Computed values

the reaction Ru(CH3C(O)CHC(CH2)O)* → Ru* + CH3C(O)CHC(CH2)O* on Ru(10-11)
functional: rev-vdW-DF2
remark: this method puts whole depositions too far uphill
reaction energy with each species adsorbed separately: -0.29 eV

clean GaN(10-10) surface, reaction Mg (adatom) + Ga (top layer) → Mg (top layer) + Ga (adatom) (an adatom's exchange into the top layer), 1.32 nm² supercell
functional: r²SCAN+rVV10
remark: not checked against measurements
ΔE_rxn: -0.97 eV

GaInO4Zn (No. 10), silicon replacing gallium neighboring a vacant indium site, Ga and Zn ordered in rows, charge -2, C1 symmetry, local vibrational mode: the 3rd highest of 4
functional: r2SCAN
remark: its lab check passed, but had no case like this
harmonic vibrational frequency shift on substituting ³⁰Si for the defect's ²⁸Si: -10.1 1/cm
harmonic isotopic shift on replacing ¹⁶O with ¹⁸O at a site 1.66 Å from the defect's Si: -15.9 1/cm

the product complex of the gas-phase ligand exchange Pt(CH3)3Cp + AlH3 → PtH(CH3)2Cp + AlH2(CH3), singlet
functional: PBE0-D3(BJ)//ωB97X-D3(BJ)
remark: not checked against measurements
enthalpy at 298 K with respect to the infinitely separated reactants: -113.1 kJ mol⁻¹

β-Si3N4(0001) with 6.0 NH2 and 6.0 NH per nm², reaction N-H* + ZrCp(NMe2)3 → N-Zr(C5H5)(NMe2)2* + HNMe2 (first ligand exchange), 1.50 nm² cell
functional: HSE06-D3(BJ)//r²SCAN+rVV10
remark: not checked against measurements
adsorption energy prior to reaction, negative for binding: -0.97 eV
reaction energy from separated reactants to separated products: -0.64 eV
ΔE_rxn from the separated reactants to the separated products, at the most favourable site found: -0.71 eV
reaction energy from separated reactants to adsorbed products, before desorption: -0.17 eV

InPd3 (No. 221), single-crystalline, specularity parameter p = 0, average over crystal orientations
functional: r²SCAN + a Boltzmann size-effect model
remark: not checked against measurements; its bulk resistivity comes from a calculation that missed its lab check
electrical resistivity at T = 295 K for a square cross-section interconnect line with 5 nm width: 31.3 μΩ-cm
electrical resistivity at T = 295 K for a square cross-section interconnect line with 10 nm width: 20.9 μΩ-cm
electrical resistivity at T = 295 K for a square cross-section interconnect line with 20 nm width: 15.4 μΩ-cm
electrical resistivity at T = 295 K for a square cross-section interconnect line with 50 nm width: 12.0 μΩ-cm

bare Cu(111), reaction Hf(NMe2)4 → C8H23HfN4* + H* (by C-H scission; Hf(NMe2)4 = tetrakis(dimethylamido)hafnium) at a full inhibitor layer of hexafluoroacetylacetone (enol) (bound by Hhfac → C5HO2F6* + ½ H2; 2.7 per nm²), less one molecule per cell,, 1.48 nm² cell
functional: rev-vdW-DF2//r²SCAN+rVV10
remark: not checked against measurements; an unconfirmed saddle; the inhibitors move aside, over an unknown barrier
apparent barrier (transition state vs. separated reactants): -0.36 eV
ETS − EIS, with the adsorbed state as initial state (IS): 0.50 eV

isolated system of one neutral scandium atom and one neutral silver atom, ΔE = E_pair − ΣE_atom, lowest electronic state identified
functional: scalar-relativistic PBE0
remark: not checked against measurements
energy relative to the separated atoms at R = 0.25 Å: 10168.6 eV
energy relative to the separated atoms at R = 0.3 Å: 6724.1 eV
energy relative to the separated atoms at R = 0.35 Å: 4516.4 eV
energy relative to the separated atoms at R = 0.4 Å: 3162.1 eV
energy relative to the separated atoms at R = 0.45 Å: 2284.4 eV
energy relative to the separated atoms at R = 0.5 Å: 1692.3 eV